Simulation summary

At the HSE06 + SOC level, the AlAs/Al0.375Ga0.625As0.1875P0.8125 heterojunction grown on GaAs(001) shows an electron barrier from AlAs into Al0.375Ga0.625As0.1875P0.8125 of -0.072 eV, a hole barrier from AlAs into Al0.375Ga0.625As0.1875P0.8125 of -0.118 eV, a calculated energy gap of AlAs of 1.971 eV and a calculated energy gap of Al0.375Ga0.625As0.1875P0.8125 of 1.782 eV.
According to HSE06 + SOC, the Si0.9375Ge0.0625/Si0.71875Ge0.28125 heterojunction grown on Si0.71875Ge0.28125(001) has an electron barrier from Si0.9375Ge0.0625 into Si0.71875Ge0.28125 of 0.182 eV, a hole barrier from Si0.9375Ge0.0625 into Si0.71875Ge0.28125 of -0.128 eV, a calculated energy gap of Si0.9375Ge0.0625 of 0.957 eV and a calculated energy gap of Si0.71875Ge0.28125 of 1.011 eV.
At the HSE06 + SOC level, Al0.375Ga0.625N/Al0.25Ga0.75N on GaN(0001) shows an electron barrier from Al0.375Ga0.625N into Al0.25Ga0.75N of -0.142 eV, a calculated energy gap of Al0.375Ga0.625N of 3.881 eV and a calculated energy gap of Al0.25Ga0.75N of 3.683 eV.
According to HSE06 + SOC, the Al0.75Ga0.25As0.6875Sb0.3125/GaAs0.8125Sb0.1875 heterojunction grown on InP(001) has an electron barrier from Al0.75Ga0.25As0.6875Sb0.3125 into GaAs0.8125Sb0.1875 of -0.622 eV, a hole barrier from Al0.75Ga0.25As0.6875Sb0.3125 into GaAs0.8125Sb0.1875 of -0.302 eV, a calculated energy gap of Al0.75Ga0.25As0.6875Sb0.3125 of 1.514 eV and a calculated energy gap of GaAs0.8125Sb0.1875 of 0.590 eV.